First-principles data

1. In2Al2NAs3 (space group Amm2), neutral Al vacancy, 32-atom cell: r²SCAN density of states within about 0.4 eV of the Fermi level 0.285 states/eV per atom
2. C40 tantalum disilicide, gold substituting for tantalum, Au doping level: 5.56%: r²SCAN density of states within about 0.4 eV of the Fermi level 0.287 states/eV per atom
3. Cu₃Nb₂O₈ (space group P-1, #2), germanium substituting for niobium, substituted fraction x = 1/4: r²SCAN (remark: not the ground state; doubtful: the average over energy may be far from the value at the Fermi level itself, and can even change the other way) density of states within about 0.4 eV of the Fermi level 0.188 states/eV per atom, spin polarisation near the Fermi level 4.22 %
4. AuLi₂Sn₂ (space group Fddd, #70): r²SCAN+SOC density of states within about 0.4 eV of the Fermi level 0.242 states/eV per atom
5. 1T-PtSe2 (space group P-3m1), Sc substituting for Pt, 1 in 9: HISS density of states within about 0.4 eV of the Fermi level 0.127 states/eV per atom
6. plutonium dihydride (space group Fm-3m, #225), lanthanum substituting for plutonium, substituted fraction x = 1/8: GGA-PBEsol (remark: not the ground state; doubtful) density of states within about 0.4 eV of the Fermi level 1.533 states/eV per atom, spin polarisation near the Fermi level 82.87 %, net spin moment of the cell 38.1 μB
7. Al₄HfZr (space group F-43m, #216): HSE density of states within about 0.4 eV of the Fermi level 0.248 states/eV per atom
8. Pd2InSb (space group P-6m2): TPSS density of states within about 0.4 eV of the Fermi level 0.484 states/eV per atom
9. Ca₅Ga₃ (space group Fmmm, #69), neutral antisite calcium on the gallium sublattice (site 2 of 3), 32 atoms/cell: GGA-PBEsol (remark: doubtful: the average over energy may be far from the value at the Fermi level itself, and can even change the other way) density of states within about 0.4 eV of the Fermi level 0.828 states/eV per atom
10. Ir₂NiSc₃Sn₃ (space group P-62m, #189), indium substituting for tin, In doping level: 16.7%: WC density of states within about 0.4 eV of the Fermi level 0.429 states/eV per atom
11. BiPd₅Zn (space group P4/mmm, #123): GGA-PBEsol density of states within about 0.4 eV of the Fermi level 0.550 states/eV per atom
12. Al₇La₄NiPd₆Pt₂ (space group P-42m, #111), widely separated impurity pair: HSE density of states within about 0.4 eV of the Fermi level 0.557 states/eV per atom
13. HfNb2Mo3 (space group P4/mmm), Mn substituting for Nb, 1 in 8: r²SCAN-L density of states within about 0.4 eV of the Fermi level 0.970 states/eV per atom
14. La₂MgNi₃Sb₄ (space group P-4m2, #115), neutral antisite nickel on the antimony sublattice (site 3 of 3), 30 atoms/cell: r²SCAN density of states within about 0.4 eV of the Fermi level 0.445 states/eV per atom
15. C₂MoTi (space group R3m, #160), silicon substituting for carbon (site 2 of 2), Si doping level: 3.85%: vdW-DF-C09 density of states within about 0.4 eV of the Fermi level 0.122 states/eV per atom
16. Ga₄Hf₃N₂Ti₉ (space group Fmmm, #69): GGA-PBEsol density of states within about 0.4 eV of the Fermi level 1.021 states/eV per atom, energy of mixing from Ti6Ga2N and Hf6Ga2N in the P4/mmm structure 14.71 meV/atom
17. Ca₂GaIrO₆ (space group C2/m, #12): HSE density of states within about 0.4 eV of the Fermi level 0.013 states/eV per atom, largest spin moment on one atom 1.037 μB
18. As₂GeLa₄ (space group I-42d, #122), aluminum substituting for arsenic, substituted fraction x = 1/8: DFT-LDA density of states within about 0.4 eV of the Fermi level 0.772 states/eV per atom
19. CuGe₂InO₆ (space group R3, #146), lead substituting for copper, substituted fraction x = 1/4: DFT-LDA density of states within about 0.4 eV of the Fermi level 0.106 states/eV per atom
20. AgIn₉Ni₅ (space group P31m, #157): r²SCAN+rVV10 density of states within about 0.4 eV of the Fermi level 0.287 states/eV per atom
21. CNb₂S MAX phase: GGA-PBEsol density of states within about 0.4 eV of the Fermi level 0.451 states/eV per atom
22. Rh₅RuY₆ (space group Cmmm, #65), neutral antisite yttrium on the rhodium sublattice (site 1 of 3), 36 atoms/cell: r²SCAN density of states within about 0.4 eV of the Fermi level 0.431 states/eV per atom
23. AuIn₂SbSn₂ (space group R-3m, #166), neutral indium vacancy defect, 24 atoms/cell: DFT-LDA (remark: doubtful) density of states within about 0.4 eV of the Fermi level 0.482 states/eV per atom
24. Au₈Ga₂Mg (space group P-1, #2), neutral antisite gallium on the gold sublattice (site 4 of 4), 33 atoms/cell: r²SCAN+SOC density of states within about 0.4 eV of the Fermi level 0.266 states/eV per atom